Ca2MoO8W (C2) (-2.4% [010] uniaxial strain) was studied in PBE, where its energy relative to the unstrained cell equals 1.073 meV/atom and its uniaxial stress, positive in tension equals -0.805 GPa. Within PBEsol, Al4PAs3 (Pmm2) (+2% biaxial strain in the (001) plane) is found to have an energy relative to the unstrained cell of 5.863 meV/atom and a mean in-plane stress, positive in tension of 2.093 GPa.